Calculated properties

We ran HSE06 (relaxed in HSE06) on oxygen vacancy (V_O) in a-InGaZnO4 (168-atom supercell, sample 1, E_F at the CBM, referenced to ½O2) (remark: a learned potential made the glass; not checked against measurements) and found that its formation energy at the most stable site in charge state +2 is 2.09 eV and its formation energy at the most stable site in charge state 0 is 2.29 eV.